Computed values

When GaN, layered hexagonal, buckling suppressed by constraint, cation-site dopants Sr (16.7%) and Sn (16.7%) (zero pressure, one Ga32Sr8Sn8N48 SQS) is calculated with r²SCAN+rVV10, the effective coordination number of N is 3.2 and the mean bond length of N is 1.999 Å.

We ran r²SCAN+rVV10 on layered hexagonal (held flat) AlN with Sr on 4.17% of the cation sites and Si on 4.17% of the cation sites (stress-free, one quasi-random Al44Sr2Si2N48 cell) and found that its effective coordination number of N is 4.4 and its mean bond length of N is 1.945 Å.

When rs-GaN with 4.17 cation% Sr and 4.17 cation% Zr (zero pressure, one Ga44Sr2Zr2N48 SQS) is calculated with r²SCAN+rVV10, the effective coordination number of N is 5.7 and the mean bond length of N is 2.120 Å.

We ran r²SCAN+rVV10 on layered hexagonal (held flat) AlN with Mg on 25% of the cation sites and Hf on 25% of the cation sites, with the dopants filling adjacent basal planes in turn (Al24Mg12Hf12N48 supercell, cell shape and volume relaxed to zero stress) and found that its effective coordination number of N is 4.6 and its mean bond length of N is 2.040 Å.